First-principles data

BaAg2TiTeS2Se (P1) by optB88-vdW => calculated minimum direct energy gap 1.065 eV
monoclinic As2OS2 (C2/m) by DD-PBE0 => calculated minimum direct energy gap 2.025 eV
rhombohedral thallium tungsten oxide (Tl6WO12) (R-3), on the lattice of Bi6WO12 by HSE => calculated minimum direct energy gap 1.403 eV
monoclinic Mg2Sb2O7 (C2/m) by HSE => calculated minimum direct energy gap 4.356 eV, hole effective mass mh* harmonically averaged over directions 4.252 m₀
rhombohedral barium strontium zirconium oxide (BaSrZr2O6) (R3m), at 20 GPa by LDA (remark: doubtful: the cell's symmetry or starting geometry may have kept it from a lower structure) => calculated minimum direct energy gap 3.296 eV
LaBiO4 (C2/c), -0.5% uniaxial strain along [010] by HSE => calculated minimum direct energy gap 2.666 eV, E_strain 0.211 meV atom⁻¹, σ_uniaxial (tensile > 0) -0.681 GPa
monoclinic C5RuSe5 (C2/c), at 2 GPa by HSE => calculated minimum direct energy gap 1.617 eV, hole effective mass mh* harmonically averaged over directions 0.877 m₀
hexagonal magnesium cadmium zinc telluride (MgCdZnTe3) (P6_3mc) by HSE12 => calculated minimum direct energy gap 2.174 eV, hole effective mass mh* harmonically averaged over directions 0.437 m₀
InYAl2N4 (P3m1) by GW (G0W0@PBEsol) => calculated minimum direct energy gap 2.251 eV
ZnVAlO4 (Imma), spins alternating (110) planes by r²SCAN => calculated minimum direct energy gap 0.648 eV
Cd3HgS4 (Amm2), +0.75% biaxial strain in the (010) plane by HSE => calculated minimum direct energy gap 1.734 eV, 50th-percentile optical transition energy 6.602 eV, E_strain 0.661 meV atom⁻¹, mean in-plane stress (negative in compression) 0.613 GPa
monoclinic VNO2F6 (C2/m) by BEEF-vdW => calculated minimum direct energy gap 3.022 eV
monoclinic Sr5N2Se2 (C2/m), at 8 GPa by MGGAC => calculated minimum direct energy gap 1.940 eV
monoclinic calcium niobium sulfide (CaNb2S6) (C2/m), -1% uniaxial strain along [100] by GGA-PBEsol => calculated minimum direct energy gap 0.924 eV
monoclinic calcium lutetium silver telluride (Ca2LuAgTe4) (P2/m) by r2SCAN0 => calculated minimum direct energy gap 2.532 eV
monoclinic Ca6SSe3Te2 (C2/m) by PBE0 => calculated minimum direct energy gap 3.407 eV
triclinic lutetium copper oxide (Lu3CuO6) (P-1), +1.5% uniaxial strain along [010] by HSE => calculated minimum direct energy gap 2.169 eV
triclinic Ga2MgSSe3 (P1) by GGA-PBEsol => calculated minimum direct energy gap 1.975 eV
triclinic magnesium cadmium mercury selenide (MgCdHg2Se4) (P-1), +2.4% biaxial strain in the (010) plane, other dimensions held by HSE => calculated minimum direct energy gap 2.120 eV
orthorhombic CF4 (Cmc2_1), at 3 GPa by PBEsol+D3(BJ) => calculated minimum direct energy gap 9.753 eV
Al2SeSCl2 (Pm) by GW (G0W0@HSE06) => calculated minimum direct energy gap 5.998 eV, 50th-percentile optical transition energy 10.07 eV
triclinic C10H12O8 (P-1) by DSH => calculated minimum direct energy gap 7.195 eV
tetragonal cadmium selenide (CdSe) (P4_2/mnm), +4.5% biaxial strain in the (100) plane by HSE => calculated minimum direct energy gap 1.381 eV, mean in-plane stress (negative in compression) 2.662 GPa [expt.: unstrained CdSe (P63mc): band gap 1.8 eV (295 K)]
orthorhombic Sc2S2Te (Immm), +3% biaxial strain in the (001) plane by DD-RSH-CAM => calculated minimum direct energy gap 2.231 eV